First-principles data

With DFT-PBEsol, we obtain for BaTaO<sub>3</sub>(100) surface in Pm-3m a work function φ of 2.01 eV.